Calculations on the (100) face of TaCu in P4/nmm, tetragonal (11.1 Å slab) with HSE03 yield a density of states within about 0.2 eV of the Fermi level of 0.670 states/eV per atom. Calculations on the (001) surface of LaPdSn2 in Cmcm (4.6 Å film) with hybrid DFT (HSE06) yield a density of states within about 0.2 eV of the Fermi level of 0.667 states/eV per atom. Calculations on the (100) face of Ca2Ni2Zn in Immm, orthorhombic (4.1 Å slab) with DFT (r2SCAN) yield a density of states within about 0.2 eV of the Fermi level of 0.530 states/eV per atom. Calculations on the (010) surface of Ag2Te3 in Immm (4.3 Å film) with PBEsol+D3(BJ) yield a density of states within about 0.2 eV of the Fermi level of 0.503 states/eV per atom. Calculations on BaMgPdAl in R3m with mBEEF yield a density of states within about 0.2 eV of the Fermi level of 0.709 states/eV per atom and a mean Fermi velocity of 4.620 10⁵ m/s. With HISS, we obtain for the (110) face of MgSc5Ir4 in P4/mmm, tetragonal (4.4 Å slab) (remark: doubtful) a density of states within about 0.2 eV of the Fermi level of 0.494 states/eV per atom. Calculations on Au2SnBi in Pmmn, orthorhombic with HISS yield a density of states within about 0.2 eV of the Fermi level of 0.348 states/eV per atom. With DFT (PBEsol), we obtain for the (010) face of Hf2TiMoN2 in Amm2, orthorhombic (3.7 Å slab) a density of states within about 0.2 eV of the Fermi level of 1.053 states/eV per atom. With DFT (r2SCAN), we obtain for Co4PdAl5 in P4/mmm a density of states within about 0.2 eV of the Fermi level of 0.303 states/eV per atom. Calculations on the (001) face of NbPt8 in I4/mmm, tetragonal (7.8 Å slab) with DFT (PBEsol) yield a density of states within about 0.2 eV of the Fermi level of 1.062 states/eV per atom. With DFT-LDA, we obtain for a (100) slab of RhAs (approximately 11 Å thick) a density of states within about 0.2 eV of the Fermi level of 0.669 states/eV per atom. With MS0, we obtain for the (11-20) face of GaAl5 in P-6m2, hexagonal (4.3 Å slab) (remark: doubtful) a density of states within about 0.2 eV of the Fermi level of 0.408 states/eV per atom. Calculations on SrHfPd2 in P4/mmm, tetragonal with TM yield a density of states within about 0.2 eV of the Fermi level of 0.616 states/eV per atom and a mean Fermi velocity of 4.541 10⁵ m/s. Calculations on a (110) film of Ti2CO (about 8 Å thick, with Ni for the outermost Ti) with DFT (r2SCAN) yield a density of states within about 0.2 eV of the Fermi level of 0.465 states/eV per atom. Calculations on the (101) face of Mg2NbPd3 in P4/mmm, tetragonal (11.3 Å slab) with hybrid DFT (HSE06) yield a density of states within about 0.2 eV of the Fermi level of 0.477 states/eV per atom. Calculations on the (11-20) surface of TiMoC in R3m (7.5 Å film) with DFT (r2SCAN) (remark: doubtful: the cells may differ in a second way, such as a distortion that only some of them made, so their differences needn't come from the stated change) yield a density of states within about 0.2 eV of the Fermi level of 0.722 states/eV per atom.